K2Mg(NH2)4 (P21/c)
functional: r2SCAN shifted to the HSE06 gap
static refractive index n(0): 1.59
optical permittivity ε$_{opt}$: 2.52
RI at 589 nm: 1.61
Δn(λ → ∞): 0.040
birefringence (λ = 589 nm): 0.051
Abbe number (ν$_d$): 35

Ni$_2$MgO$_4$ (P$\bar{1}$, #2)
functional: r2SCAN+U
splitting between the top valence band and the next same-spin band: 0.06 eV

SrP$_5$ (Pnma, #62)
functional: DFT (r2SCAN)
colour parameter L*: 67
a* value: 1
colour coordinate b*: -2
CIELAB chroma: 2

Al$_2$SrBa$_2$Ge$_2$ (Immm, #71)
functional: DFT (r2SCAN)
calculated band-gap energy: 0.00 eV

Ga$_2$InMg$_3$Ca$_3$ (P$\bar{6}$2m, #189)
functional: DFT (r2SCAN)
real relative permittivity (n² − k²) at 633 nm: -10
imaginary part of the dielectric constant at a wavelength of 633 nm: 21

AlV$_{11}$ (Immm, #71)
functional: DFT (r2SCAN)
V 3d orbital occupancy per atom: 4.0
DOS-weighted average of E − E$_F$ over occupied V 3d states: -1.57 eV
Al 3p orbital occupancy per atom: 2.7
DOS-weighted average of E − E$_F$ over occupied Al 3p states: -2.75 eV

Au$_3$Ag$_4$Mn (C2/m, #12)
functional: DFT (r2SCAN)
E$_f$: -0.06 eV atom⁻¹

Mn$_3$SbP$_6$O$_{24}$ (R3, #146)
functional: r2SCAN+U
d$_{NN}$(P–O): 1.52 angstrom
d$_{NN}$(Mn–O): 1.86 angstrom
d$_{NN}$(Sb–O): 1.94 angstrom

FeIr5 (Cm)
functional: DFT (r2SCAN)
bulk resistivity times mean free path along the axis where the product is largest: 17.5 ×10⁻¹⁶ Ω m²

Ni$_2$CaTl$_3$F$_9$ (P$\bar{3}$m1, #164)
functional: r2SCAN+U
F 2p orbital occupancy per atom: 5.7
fluorine 2p band centre (filled states only, valence band top at zero): -2.94 eV

InRbI$_2$ (R$\bar{3}$m, #166)
functional: r2SCAN+rVV10
energy separation between the two highest valence bands: 1.09 eV

GeVTe$_3$ (R$\bar{3}$, #148)
functional: r2SCAN+rVV10
total DOS at the Fermi energy calculated with SOC: 0.23 per eV per atom

InScZnS$_3$ (Cmcm, #63)
functional: DFT (r2SCAN)
zz component of the Zn electric-field-gradient tensor in its principal axis system: -3.93 ×10²¹ V/m²
η of the EFG at Zn: 0.17
absolute value of the nuclear quadrupole coupling constant of zinc: 11.6 MHz
highest ν$_{NQR}$(Zn): 3.46 MHz
zz component of the Sc electric-field-gradient tensor in its principal axis system: 2.39 ×10²¹ V/m²
η of the EFG at Sc: 0.13

Ni$_4$CaO$_8$ (R$\bar{3}$m, #166)
functional: r2SCAN+U
maximum spin moment within an atomic sphere: 1.68 μ_B

Sn$_4$AuRb$_3$ (Pmmn, #59)
functional: DFT (r2SCAN)
electron DOS effective mass: 0.83 m0
CB effective density of states at 300 K: 1.9e+19 per cm³
energy of the next conduction band above the lowest one: 0.00 eV
effective mass of holes: 0.48 m0
hole density-of-states effective mass: 2.0 m0
effective DOS N$_v$ (T = 300 K): 6.9e+19 per cm³

TiMg$_{14}$Ca (Pm, #6)
functional: DFT (r2SCAN)
Ca 3d projected DOS at the Fermi level (states/eV per Ca atom): 0.64
Ti 3d projected DOS at the Fermi level (states/eV per Ti atom): 1.10